Calculated properties

When P42/nmc tetragonal ZrO₂, Be on 3.12% of cation sites, compensating O vacancies on 1.56% of O sites (in-plane cell vectors of the polar phase's (001) plane scaled by +2% biaxial strain, own orientation of lowest energy, one special quasi-random Zr₃₁BeO₆₃ cell) is calculated with r2SCAN+rVV10 (remark: the tetragonal cell is distorted, and is tetragonal only on average), the volume per cation site is 35.13 Å³ and the mean in-plane stress (positive if tensile) is 6.6 GPa.